WC run on CoRu3Ni4 in #123 finished: net moment = 0.35 μB per atom